Simulation summary

rutile MgF2 [P42/mnm], (101) surface, 10.3 Å film; HSE06@PBE; calculated E_g: 8.4 eV [experimental value: bulk MgF2 (P42/mnm): band gap = 12.0 eV]
La2AlGaO6 [R-3]; GW (G₀W₀@PBE); calculated E_g: 6.5 eV
Hf1 O4 Zr1 [No. 50], Y substituting for Zr, substitution level 1/4; MACE-MPA-0 (machine-learned potential); energy of substitution: 1.3 eV
HfNbCN [P3m1]; r²SCAN; cell length a: 3.116 Å; unit-cell parameter c: 5.429 Å